First-principles data

Within TASK, (V_O + Cl) near the interface of polar-oriented GaN with overlying SiO2 (0.7 Å into the amorphous SiO2 from interface 1, the Ga face, (0001), of GaN against SiO2) (remark: one site in one model; a metastable level in HSE06; includes a wider rearrangement of the stack; the same calculation in HSE06 missed its lab check) is found to have a (0/-1) charge transition level above the VBM of GaN of 2.18 eV.

an Si₂=N• dangling bond with added F near the polar-face Si3N4/GaN interface (5.4 Å into the amorphous Si3N4 from interface 1, the Ga face, (0001), of GaN against Si3N4) was studied in HSE06 hybrid DFT (remark: one site in one model; the glass itself may hold the carrier; a lower structure may be missing; the passivant doesn't stay bonded at the defect; the defect moves or rebonds away from this site; a nearby site is lower; a lower state of another sort isn't counted; this method missed its lab check), where its (0/-1) charge transition level above the VBM of GaN equals 0.57 eV.

Within r2SCAN meta-GGA, an N vacancy plus H close to the interface between Al2O3 and the (0001) face of GaN (1.5 Å into the GaN from interface 1, the Ga face, (0001), of GaN against Al2O3) (remark: one site in one model; one charge is only metastable; includes a wider rearrangement of the stack; its depth differs with its charge; the same calculation in HSE06 missed its lab check) is found to have a (0/-1) charge transition level above the VBM of GaN of 2.86 eV, a (0/-2) charge transition level above the VBM of GaN of 2.85 eV and a (-1/-2) charge transition level above the VBM of GaN of 2.83 eV.